DFT results

formula & space group & theory & E$_{form}$ [eV atom⁻¹] \\
\hline
InB$_{6}$N$_{7}$ & Fmm2 & PET-OMat-S+D3(BJ) (machine-learned potential) & -0.90 \\
Na$_{2}$Cd$_{3}$Te$_{4}$ & P-43m & DFT-PBEsol & -0.49 \\
ScCd$_{3}$MnO$_{6}$ & R-3c & PBE+U & -1.90 \\
monoclinic AgAlMo2O8 & P2/c, No. 13 & DFT (r2SCAN) & -2.16 \\